Q: What does r2SCAN+rVV10 give for rhombohedral CaCo [No. 166]?
A: The reflectance (450 nm) is 46 %, the reflectance (550 nm) is 46 %, the reflectance (633 nm) is 45 % and the reflectance (650 nm) is 45 %.

Q: What does r2SCAN give for Nb12Sn3Ge [Pmmm]?
A: The reflectance (450 nm) is 53 %, the reflectance (550 nm) is 55 %, the reflectance (633 nm) is 56 % and the reflectance (650 nm) is 56 %.

Q: What does r2SCAN give for orthorhombic Ti3AgN [No. 63]?
A: The reflectance (450 nm) is 49 %, the reflectance (550 nm) is 52 %, the reflectance (633 nm) is 57 % and the reflectance (650 nm) is 58 %.

Task: estimate the r2SCAN result for Y2MgRh3 [P-3m1].
Answer: reflectance (450 nm) 39 %, reflectance (550 nm) 53 %, reflectance (633 nm) 61 % and reflectance (650 nm) 62 %

Q: What does r2SCAN give for rhombohedral Pt5Cu3 [No. 166]?
A: The reflectance (450 nm) is 63 %, the reflectance (550 nm) is 69 %, the reflectance (633 nm) is 73 % and the reflectance (650 nm) is 74 %.

Q: What does r2SCAN give for cubic Zr6Tl2H [No. 225]?
A: The reflectance (450 nm) is 48 %, the reflectance (550 nm) is 55 %, the reflectance (633 nm) is 55 % and the reflectance (650 nm) is 55 %.

Q: What does r2SCAN give for Er3Ni6Al2 [Im-3m]?
A: The reflectance (450 nm) is 53 %, the reflectance (550 nm) is 66 %, the reflectance (633 nm) is 68 % and the reflectance (650 nm) is 66 %.

Q: What does r2SCAN give for hexagonal Zr3GeN2 [No. 194]?
A: The reflectance (450 nm) is 60 %, the reflectance (550 nm) is 67 %, the reflectance (633 nm) is 69 % and the reflectance (650 nm) is 70 %.

Q: What does r2SCAN give for orthorhombic La3Ni2Si3 [No. 63]?
A: The reflectance (450 nm) is 44 %, the reflectance (550 nm) is 45 %, the reflectance (633 nm) is 46 % and the reflectance (650 nm) is 47 %.

Q: What does r2SCAN give for tetragonal MgPt3 [No. 139]?
A: The reflectance (450 nm) is 62 %, the reflectance (550 nm) is 66 %, the reflectance (633 nm) is 63 % and the reflectance (650 nm) is 63 %.

Task: estimate the r2SCAN result for tetragonal Ta4MoRh [No. 123].
Answer: reflectance (450 nm) 54 %, reflectance (550 nm) 60 %, reflectance (633 nm) 64 % and reflectance (650 nm) 64 %

Task: estimate the r2SCAN result for Lu2Ni2In [P4/mbm].
Answer: reflectance (450 nm) 54 %, reflectance (550 nm) 57 %, reflectance (633 nm) 57 % and reflectance (650 nm) 57 %

Q: What does r2SCAN give for rhombohedral CuSc2SeS3 [No. 166]?
A: The reflectance (450 nm) is 32 %, the reflectance (550 nm) is 21 %, the reflectance (633 nm) is 15 % and the reflectance (650 nm) is 14 %.

Q: What does r2SCAN give for tetragonal Mg2Cu5Zn [No. 123]?
A: The reflectance (450 nm) is 39 %, the reflectance (550 nm) is 74 %, the reflectance (633 nm) is 93 % and the reflectance (650 nm) is 94 %.

Q: What does r2SCAN give for tetragonal Nb2Ga [No. 140]?
A: The reflectance (450 nm) is 54 %, the reflectance (550 nm) is 55 %, the reflectance (633 nm) is 57 % and the reflectance (650 nm) is 58 %.

Task: estimate the r2SCAN result for hexagonal Zr9W4B [No. 194].
Answer: reflectance (450 nm) 56 %, reflectance (550 nm) 57 %, reflectance (633 nm) 58 % and reflectance (650 nm) 58 %

Q: What does r2SCAN give for tetragonal YCo2P2 [No. 129]?
A: The reflectance (450 nm) is 43 %, the reflectance (550 nm) is 46 %, the reflectance (633 nm) is 44 % and the reflectance (650 nm) is 44 %.

Q: What does r2SCAN give for NbCo2Zn [P4/mmm]?
A: The reflectance (450 nm) is 51 %, the reflectance (550 nm) is 53 %, the reflectance (633 nm) is 53 % and the reflectance (650 nm) is 53 %.

Task: estimate the r2SCAN result for Ni2PtSb [P4/mmm].
Answer: reflectance (450 nm) 51 %, reflectance (550 nm) 60 %, reflectance (633 nm) 64 % and reflectance (650 nm) 65 %

Task: estimate the r2SCAN result for Y6AuIn5 [Cmmm].
Answer: reflectance (450 nm) 57 %, reflectance (550 nm) 56 %, reflectance (633 nm) 58 % and reflectance (650 nm) 58 %

Q: What does r2SCAN+rVV10 give for hexagonal SrAgBi [No. 194]?
A: The reflectance (450 nm) is 55 %, the reflectance (550 nm) is 58 %, the reflectance (633 nm) is 48 % and the reflectance (650 nm) is 46 %.

Q: What does r2SCAN give for tetragonal HoCo2Si2 [No. 139]?
A: The reflectance (450 nm) is 42 %, the reflectance (550 nm) is 42 %, the reflectance (633 nm) is 50 % and the reflectance (650 nm) is 50 %.

Q: What does r2SCAN give for rhombohedral Ti2Co3Si2 [No. 160]?
A: The reflectance (450 nm) is 54 %, the reflectance (550 nm) is 51 %, the reflectance (633 nm) is 49 % and the reflectance (650 nm) is 50 %.

Task: estimate the r2SCAN result for hexagonal NbNiCu [No. 187].
Answer: reflectance (450 nm) 65 %, reflectance (550 nm) 60 %, reflectance (633 nm) 54 % and reflectance (650 nm) 54 %